{"compound": "Y-Pd-Al compound Y2Pd3Al5", "space_group": "Ibam", "method": "r2SCAN", "first-neighbor distance r(Pd–Al) [Å]": 2.48, "first-neighbor distance r(Y–Al) [Å]": 3.12}
{"compound": "hafnium titanium silicide (HfTiSi)", "space_group": "P-62m", "method": "r2SCAN", "first-neighbor distance r(Ti–Si) [Å]": 2.52, "first-neighbor distance r(Hf–Si) [Å]": 2.80}